{"compound": "Al5PAs3Sb", "space_group": "#44", "method": "PET-OMAD-S (machine-learned potential)", "remark": "without LO-TO splitting", "highest phonon wavenumber at q = 0 (without LO–TO splitting) [cm^-1]": 407}
{"compound": "Y5Ti3Sb8", "space_group": "#166", "method": "r2SCAN", "formation energy from the elements [eV per atom]": -0.97}
{"compound": "CaLaIrZn", "space_group": "#38", "system": "-0.75% uniaxial strain along [001]", "method": "r2SCAN", "first-shell Ca bond distance (max.) [Å]": 3.222, "average transverse strain [%]": 0.205}
{"compound": "BaYMn4P4", "space_group": "#123", "system": "at 1.5 GPa", "method": "LDA", "remark": "doubtful", "MAE per atom (> 0 for easy axis) [meV atom⁻¹]": -0.004, "magnetocrystalline anisotropy energy density (positive for an easy axis) [MJ/m³]": -0.045, "μ_orb of the most magnetic element [Bohr magnetons]": 0.006}
{"compound": "MnAu2Ag6", "space_group": "P-1", "method": "HISS", "magnetic moment [μ_B/atom]": 0.52}
{"compound": "MnGe2", "space_group": "#139", "method": "MS-B86bl", "volume [A^3/atom]": 13.6}
{"compound": "NiAu5Ga2Bi2", "space_group": "#156", "method": "PET-OMat-S (machine-learned potential)", "remark": "doubtful: it relaxed to a cell whose proportions differ from the given one's by over 8%", "B0 [GPa]": 59}
{"compound": "Co4PdNi", "space_group": "P-6m2", "method": "PBEsol", "magnetic moment [μ_B/atom]": 1.30}